Computed values

Formula & System & Functional & Remark & Result \\
\hline
In-Ga-Zn oxide (amorphous, 1:1:2 metal atomic ratio) & O atom (bonded to 2 In and 2 Zn; 2.50 Å from the defect) at an O vacancy (charge 0; the missing O was bonded to 2 In and 2 Zn; nearest metals Zn at 1.7 Å, In at 2.0 Å, In at 2.1 Å, Zn at 2.4 Å and In at 3.2 Å) & LAK on r2SCAN geometries & such values missed their lab check; a learned potential made the glass & quadrupole coupling C_Q of ¹⁷O 1.93 MHz \\
In-Ga-Zn oxide (amorphous, 4:1:1 metal atomic ratio) & Zn atom (bonded to 4 O; 3.21 Å from the defect) at an O vacancy (charge +2; the missing O was bonded to 3 In and 1 Zn; nearest metals In at 2.4 Å, In at 2.4 Å, In at 2.5 Å, Zn at 2.5 Å and Zn at 3.2 Å) & r2SCAN & not checked against measurements; a learned potential made the glass; without the cell's charged background, about 0.2 eV higher per unit of positive charge; with the core hole its sign may differ & initial-state Zn 1s binding-energy shift (relative to its element's mean in the defect-free film) -0.12 eV; initial-state Zn 1s binding-energy shift (relative to the same atom without the defect) -0.06 eV \\
gaseous Zn(OMe)⁺ & singlet, cation of: methoxozinc & ωB97X-D3(BJ) & the ion is at best metastable & Hirshfeld charge on the Zn atom 1.06 e; Hirshfeld charge on the methoxo ligand -0.06 e \\
interstitial vanadium inside the layer in free-standing monolayer 2H-MoTe2 & - & HSE06 & the spin is unsure; such sites, shapes and spins missed their lab check & net spin moment (charge -1) 2 μB \\
a-SiO$_2$ with F at an areal density of 4.1 × 10¹⁴ cm⁻² & etch step (*O)SiF3 + FNO(g) → *ONO + SiF4(g) (FNO breaking the last Si-O back bond; once the site has reacted with 1 HF), scission of the 1.61 Å bond at the Si with starting bonds Si-F 1.56, 1.57, 1.57 Å and Si-O 1.61 Å, in-plane cell area 1.45 nm² & HSE06-D3(BJ)//r2SCAN+rVV10 & r2SCAN+rVV10 missed its lab check on barriers; a lower path may exist; one patch of a glass that a learned potential made; one site of one small amorphous model; the surface is metastable, as it has a lower form & activation barrier (from the adsorbed state) 0.53 eV; transition-state energy (relative to the separated reactants) 0.39 eV; reverse barrier (from the adsorbed products) 0.64 eV \\
clean (111) surface of iridium & Ta atom (in Cl4Ta; bonded to 4 Cl, and to 3 Ir of the surface) of the adsorbed product of the step TaCl5 → TaCl4* + Cl*, coverage = 0.98/nm2 & RPBE ΔSCF on r2SCAN+rVV10 geometries & not checked against measurements; the product may have lower forms; less sure for a transition metal in a compound & core-level Ta 4f7/2 binding-energy shift (relative to Ta bonded to 5 Cl in gaseous TaCl5, after adding the adsorbate-free surface's work function) -3.74 eV \\
SiCl4 adsorbed on bare Al(111) & coverage 0.91 per nm², intact & r2SCAN+rVV10 & at best metastable, as a reacted form is lower in r2SCAN+rVV10 & work function change on adsorption -0.16 eV \\
gas-phase reaction Al(iPr-amd)(CH3)2 → Al(iPr-amd) + C2H6 & iPr-amd: N,N'-diisopropylacetamidinate & CCSD(T)//PBE0-D3(BJ) & not checked against measurements & reaction enthalpy at 298 K 185.8 kJ/mol \\